Calculated properties

When As on Si's site next to Hf on Si's site in alpha-quartz SiO2 in P3221 is calculated with r²SCAN, the binding energy (positive if they attract) (As_Si(+1) + Hf_Si(0) → As_Si–Hf_Si(+1)) is 0.21 eV. We ran HSE06 on C on O's site next to Y on Hf's site in monoclinic HfO2 in P21/c and found that its binding energy (positive if they attract) (C_O(+4) + Y_Hf(-1) → C_O–Y_Hf(+3)) is 1.07 eV, its binding energy (positive if they attract) (C_O(+3) + Y_Hf(-1) → C_O–Y_Hf(+2)) is 1.08 eV, its binding energy (positive if they attract) (C_O(+1) + Y_Hf(-1) → C_O–Y_Hf(0)) is 0.59 eV, its binding energy (positive if they attract) (C_O(-1) + Y_Hf(-1) → C_O–Y_Hf(-2)) is -0.23 eV and its binding energy (positive if they attract) (C_O(-2) + Y_Hf(-1) → C_O–Y_Hf(-3)) is -0.92 eV.